Within B3LYP-D4/C-PCM, the intermediate in the aqueous cleavage of the Si-Br bond of Si(SiH3)3-Br (a cluster model of silicon after a halogen's etch) by water (2 further explicit waters, in pure water, associative path; at this point: adduct) is found to have an interatomic distance r(Si-Br) for the bond to the departing group of 2.825 Å, a d(Si–O) of the new bond of 1.873 Å and a bond angle between the newly attached and departing groups of 179 °.